{"formula": "tetragonal (P42/nmc) Hf0.5Zr0.5O2 with Lu on 12.5% of the cation sites and Ta on 12.5% of the cation sites", "case": "stress-free, one quasi-random Hf12Zr12Lu4Ta4O64 cell", "xc": "r²SCAN+rVV10", "effective coordination number around Lu": 7.6, "mean Lu bond length [angstrom]": 2.276, "effective coordination number around Hf": 6.8, "mean Hf bond length [angstrom]": 2.145, "effective coordination number around Zr": 6.6, "mean Zr bond length [angstrom]": 2.148}
{"formula": "tetragonal (P42/nmc) ZrO2 with Lu on 6.25% of the cation sites and compensating vacancies on 1.56% of the O sites", "case": "clamped to the polar phase's (111) plane at 0% biaxial strain, in its own lowest orientation, one quasi-random Zr30Lu2O63 cell", "xc": "r²SCAN+rVV10", "effective coordination number around Lu": 7.5, "mean Lu bond length [angstrom]": 2.282, "effective coordination number around Zr": 6.7, "mean Zr bond length [angstrom]": 2.156, "effective coordination number around O": 3.4, "mean O bond length [angstrom]": 2.163}